compound	space group	system	method	remark	result
WMo₂Se₄Te₂	P3m1	+3.6% [112̄0] uniaxial strain, lateral dimensions fixed	rev-vdW-DF2	-	calculated lowest direct bandgap 0.533 eV
C₈H₁₈N₂Se₄	C2/m	-	r2SCAN+D3(BJ)	-	calculated band-gap energy 1.52 eV
TiSn2S3Se3	R3	-	DFT-PBEsol	doubtful: it includes the strain energy of another functional's geometry	formation energy from the elements -0.66 eV/atom
O3-sodium cobalt oxide	R3̄m	-	PET-MAD-S 1.6+D3(BJ) (machine-learned potential)	-	frequency of the lowest Γ-point optical mode (negative values denote imaginary frequencies) 209.9 cm⁻¹
SnSc₆Te₁₀	R3̄m	-	rVV10	doubtful: the gap is so narrow that the bands may be inverted	directionally averaged hole effective mass (harmonic mean) 0.513 m₀
RhPdNi₂Ga₂	P4mm	-	DFT-PBEsol	-	average volume per atom 13.0 A^3/atom
La₂Ti₂O₅Se₂	I4/mmm	-	MACE-MPA-0+D3(BJ) (machine-learned potential)	-	formation energy from the elements -2.98 eV/atom
BaMnO₂	P3₁21	-	DFT-PBEsol	-	total magnetic moment per atom 1.23 Bohr magnetons per atom